Calculated properties

compound  theory  remark  binding energy Eb [meV Å⁻²]  vdW gap width [Å]  interface dipole Δ [eV]
ZrSe2 on PtSe2  r2SCAN+rVV10  -  14.8  3.40  0.0684
2D heterostructure yttrium oxyiodide/palladium disulfide  r2SCAN+rVV10  -  12.5  3.49  -0.0849
SrFI on TiNBr  r2SCAN+rVV10  -  9.19  3.73  -0.00865
2D heterostructure lanthanum oxyiodide/magnesium thioaluminate  r2SCAN+rVV10  -  10.7  3.72  0.00811
2D heterostructure WSTe/MoSi2N4  r2SCAN+rVV10  -  19.6  3.62  0.115
2D heterostructure PtSSe/germanium diiodide  r2SCAN+rVV10  -  12.1  3.63  0.100
PtSeS on ZrSeS  r2SCAN+rVV10  -  14.1  3.27  0.0143
2D heterostructure calcium iodide/gallium selenide  r2SCAN+rVV10  -  9.34  3.78  -0.0467
2D heterostructure tungsten sulfoselenide/PtSeTe  r2SCAN+rVV10  -  16.0  3.57  0.110
2D heterostructure bismuth telluride/gallium(II) sulfide  r2SCAN+rVV10  -  12.7  3.57  0.0477
2D heterostructure tungsten disulfide/hafnium nitride iodide  r2SCAN+rVV10  -  16.8  3.60  0.0836
GaSe on MoO3  r2SCAN+rVV10  unreliable, as it has next to no gap  9.50  3.08  -0.858
2D heterostructure indium oxybromide/W0.25Mo0.75Se2  r2SCAN+rVV10  -  12.6  3.50  -0.0125
PtTeSe on WTeSe  r2SCAN+rVV10  -  16.4  3.43  0.130